When the gas-phase reaction SiHCl3 + HF → SiHFCl2 + HCl is calculated with PBE0-D3(BJ), the magnitude of the transition state's imaginary frequency is 454 cm-1, the F-H distance in the transition state (breaking bond) is 1.091 Å, the Si-Cl distance in the transition state (breaking bond) is 2.394 Å, the Cl-H distance in the transition state (forming bond) is 1.598 Å and the Si-F distance in the transition state (forming bond) is 1.864 Å.